Simulation summary

ScGaAl2N4 (Cmmm), neutral Sc vacancy, 32-atom cell | PBEsol (remark: doubtful) | total spin magnetic moment of the cell 0.489 μB | maximum local spin moment 0.053 μB
KNa2YBr3Cl3 (P1) | r²SCAN | V/N 30.5 Å^3/atom